LDA predicts that ScLaBiAlO6 in R3 has a bulk modulus B_0 of 160 GPa.
PBEsol gives ordered HgTe0.25S0.75 in P-43m a bulk modulus B_0 of 54 GPa.
PET-OMAD-S+D3(BJ) (machine-learned potential) gives ordered Al0.5Ga0.5Te0.5Se0.25S0.25 in P3m1 a bulk modulus B_0 of 36 GPa.
PBEsol gives Mg4AsCl5 in P-62m a bulk modulus B_0 of 34 GPa.
PBE predicts that ordered In0.4Ga0.4Al0.2P in R3m has a bulk modulus B_0 of 69 GPa.
PET-OMat-S (machine-learned potential) gives TiSiC2 in P3m1 a bulk modulus B_0 of 174 GPa.
SevenNet-0 (machine-learned potential) predicts that VGaO3 in R-3 has a bulk modulus B_0 of 193 GPa.
PET-MAD-S 1.6+D3(BJ) (machine-learned potential) gives Sb2SeSTe in P2/m a bulk modulus B_0 of 36 GPa.
GFN1-xTB (tight binding) gives Nb2Mo2Se5S in Pm a bulk modulus B_0 of 65 GPa.
PET-OMAD-S (machine-learned potential) predicts that Li4AlGa3C4 in P-43m has a bulk modulus B_0 of 130 GPa.
MACE-MPA-0+D3(BJ) (machine-learned potential) predicts that Sc2GeSiO7 in Cm has a bulk modulus B_0 of 148 GPa.
PBE predicts that Al4AsPS3 in P-6m2 has a bulk modulus B_0 of 75 GPa.
MACE-MPA-0 (machine-learned potential) predicts that ordered AgInTe1.5Se0.5 in Fmm2 has a bulk modulus B_0 of 37 GPa.
SevenNet-l3i5 (machine-learned potential) gives CuPt-ordered InGaP2 in R3m a bulk modulus B_0 of 58 GPa.
MACE-MPA-0 (machine-learned potential) predicts that LiInAg6O4 in R-3m has a bulk modulus B_0 of 50 GPa.
PBEsol predicts that ScInGa2O6 in R3 has a bulk modulus B_0 of 195 GPa.